| Formula | Case | Functional | Remark | Impurity-induced excess boundary resistance (resistance × area) [fΩ m²] | Area-normalized resistance [fΩ m²] | 1 − T̄ (T̄ = mean electron transmission probability) [%] | Area-normalized Landauer conductance [×10¹⁵ S/m²] |
|---|---|---|---|---|---|---|---|
| fcc Cu Σ9 (221)[1-10] symmetrical tilt grain boundary containing Zn | on Cu sites, solute coverage 2.61 atoms/nm² | PBEsol + Landauer transport | the same calculation in r2SCAN missed its lab check on pure metals' clean boundaries; may not be converged | -0.001 | 0.245 | 21.9 | 0.8920 |